{"formula": "bare Si(100), with buckled dimers (p(2×2))", "case": "surface Si atom (bonded to 3 Si, and to N of the adsorbate; 0.4 Å below the adsorbate-free surface's top heavy atom) beside reacted SiH2(NEt2)2 (split into C4H12NSi (on Si) and C4H10N (on Si)), coverage 0.42 per nm²", "xc": "r²SCAN+rVV10", "remark": "other products may be lower", "min. Si-Si bond distance [angstrom]": 2.35, "max. Si-Si bond distance [angstrom]": 2.39, "silicon–nitrogen bond distance to the adsorbate [angstrom]": 1.96}
{"formula": "m-ZrO₂", "case": "Zn on the Zr site (ZnZr), charge -1, spin 1/2, about C1 symmetry, nucleus: Zr with 7 O at 2.08 to 2.20 Å, 2.08 Å from the atom with the most spin", "xc": "DD-PBE0 on HSE06 geometries", "remark": "this charge is never the stable one; the isotropic part is numerically unsure by about 3 MHz; the isotropic part lacks core polarization", "⁹¹Zr isotropic hyperfine coupling constant [MHz]": 12.6}
{"formula": "interfacial Pt in the Ru(0001)/Ti-TiN(111) coincidence interface (Ti-terminated TiN)", "case": "most stable site, solute coverage 1 atom per 1.01 nm², 16:13 coincidence cell, 13.9° rotation, TiN strained 0.3% and 0.3%", "xc": "DFT (r2SCAN)", "remark": "an idealized interface, with no sites tried inside the TiN", "distance from the Pt solute to the nearest Ru atom [angstrom]": 2.67, "distance from the Pt solute to the nearest Ti atom [angstrom]": 2.75, "distance from the Pt solute to the nearest N atom [angstrom]": 3.32, "QTAIM charge of the Pt solute [e]": -1.01, "μ_Hirshfeld(Pt solute) [μ_B]": 0.00, "atomic volume of the Pt solute (Voronoi) [Å^3]": 14.4}
{"formula": "reaction Ru(C6H6)(chd)* → Ru(chd)* + C6H6* on Al-terminated RuAl(100) precovered with 1.2 chd per nm²", "case": "1.61 nm² cell, chd: 1,3-cyclohexadiene", "xc": "r²SCAN+rVV10//rev-vdW-DF2", "remark": "the same calculation in rev-vdW-DF2 missed its lab check on clean surfaces' barriers; DFT didn't follow the whole path; the clean surface's value is doubtful; it binds differently on the clean surface", "TS energy shift, covered minus clean surface, gas-referenced [eV]": -0.38}
{"formula": "a single Co adatom on Ag(110)", "xc": "transition-state theory on r²SCAN+rVV10", "remark": "this method missed its lab check on barriers; the adatom is metastable, as it's lower once it enters or rearranges the surface", "hopping rate per path in the easiest direction at 25 °C [s⁻¹]": 1.2e+07, "hopping rate per path in the easiest direction at 100 °C [s⁻¹]": 1.4e+08, "hopping rate per path in the easiest direction at 250 °C [s⁻¹]": 2.3e+09, "hopping rate per path in the easiest direction at 400 °C [s⁻¹]": 1.1e+10}
{"formula": "O_i near the a-SiO₂/a-InGaZnO₄ interface", "case": "defect 5.7 Å deep in amorphous InGaZnO₄ from interface 1, attached to 1 In, 1 O and 1 Zn when its charge is +2, to 2 Ga, 1 In and 1 Zn when it is -2", "xc": "TASK", "remark": "one site in one model; a metastable level in HSE06; the defect moves or rebonds away from this site; the same calculation in HSE06 missed its lab check", "defect level (0/-1) above EV of a-InGaZnO₄ [eV]": 1.10}
{"formula": "oxygen interstitial near the interface between orthorhombic HfO₂(100) and amorphous SiO₂", "case": "0.1 Å into the orthorhombic HfO2 from interface 1, bonded to 4 Hf at charge +1, bonded to 3 Hf at charge -2", "xc": "hybrid DFT (HSE06)", "remark": "one site in one model; its depth differs with its charge", "total spin magnetisation in charge state -2 [μ_B]": 0.00, "shortest bond length of the O atom, to Hf, charge state -2 [angstrom]": 1.993, "net atomic charge on the O atom from IAO population analysis, charge state -2 [e]": -0.73}
{"formula": "am-Ga₂O₃", "case": "O atom (bonded to 3 Ga; 3.33 Å from the defect) at an O vacancy (charge 0; the missing O was bonded to 4 Ga; nearest metals Ga at 2.0 Å, Ga at 2.1 Å, Ga at 2.3 Å, Ga at 2.3 Å and Ga at 3.1 Å)", "xc": "HSE06 on r²SCAN geometries", "remark": "such values missed their lab check; a learned potential made the glass", "C_Q(¹⁷O) [MHz]": 6.29}
{"formula": "amorphous In-Zn oxide (In:Zn = 1:3)", "case": "O atom (bonded to 3 In and 1 Zn; 3.01 Å from the defect) at an O vacancy (charge 0; the missing O was bonded to 2 In and 1 Zn; nearest metals In at 2.0 Å, In at 2.1 Å, Zn at 2.6 Å, Zn at 2.8 Å and Zn at 3.4 Å)", "xc": "LAK on r²SCAN geometries", "remark": "such values missed their lab check; a learned potential made the glass; it may ionize in a larger cell", "C_Q(¹⁷O) [MHz]": -1.63}
{"formula": "fluorinated monoclinic HfO₂(1̄11) surface (18.3 F/nm²)", "case": "O atom (bonded to C, and to Hf of the surface) of intact adsorbed dicobalt hexacarbonyl tert-butylacetylene, surface concentration Γ = 0.76 nm⁻²", "xc": "r²SCAN+rVV10", "remark": "the surface is metastable, as it has a lower form; a bond of the surface opens", "bond distance R(O–C) [angstrom]": 1.17, "O–Hf bond length to the surface [angstrom]": 2.42, "vertical offset Δz from the highest non-H atom of the pre-adsorption surface [angstrom]": 0.1}
{"formula": "elementary step Ir(CH₂CHCH₂)(CO)₃* → Ir(CO)₃* + CH₂CHCH₂* on Ir(211) at an O precoverage of 7.7 nm⁻²", "case": "slab area 1.82 × 10⁻¹⁴ cm² per cell", "xc": "r²SCAN+rVV10//rev-vdW-DF2", "remark": "the same calculation in rev-vdW-DF2 missed its lab check on clean surfaces' barriers; an adsorbed state may be short-lived; it may split as it lands; the barrier may be too high, as the path starts above the reactants' lowest state; a lower path may have been missed", "activation energy from the adsorbed reactant [eV]": 0.84}
{"formula": "electron-induced ionization and fragmentation of an isolated SF₅Br molecule into a weakly bound SF₄Br⁺ complex and atomic fluorine (2 outgoing electrons)", "xc": "CCSD(T)//ωB97X-D3(BJ)", "remark": "not checked against measurements", "thermochemical reaction threshold ΔE(0 K) [eV]": 12.78}